Simulation summary

compound & symmetry & system & functional & remark & isotropic ¹³C hyperfine coupling a [MHz] & axial ¹³C hyperfine coupling b (A∥ = a + 2b) [MHz] & net spin on the atom (in its Voronoi cell) [electrons] \\
\hline
C & Fd-3m & Sb on C's site, charge 0, spin 1/2, about C3v symmetry, nucleus: C with 4 C at 1.54 to 1.55 Å, 4.37 Å from the atom with the most spin, mean of 3 alike & DD-PBE0 on HSE06 geometries & the cell is far too small for this state & 27.3 & 0.07 & 0.005 \\
4H-SiC & P63mc & Be on Si's site, 4H polytype, charge -1, spin 1/2, on the hexagonal site of Si, about Cs symmetry, nucleus: C with 1 Be at 1.83 Å and 3 Si at 1.85 to 1.86 Å, 3.21 Å from the atom with the most spin, mean of 2 alike & DD-PBE0 on HSE06 geometries & - & 9.02 & 5.11 & 0.046 \\